When the Ca-Si pair (Ca_Al–Si_Al) in alpha-Al2O3 (charge +1, spin 1/2, about C1 symmetry, nucleus: Ca with 6 O at 2.06 to 2.36 Å, part of the defect, 4.07 Å from the atom with the most spin) is calculated with r2SCAN on HSE06 geometries (remark: the isotropic part lacks core polarization), the isotropic ⁴³Ca hyperfine coupling a is -10.2 MHz and the axial ⁴³Ca hyperfine coupling b (A∥ = a + 2b) is -3.73 MHz.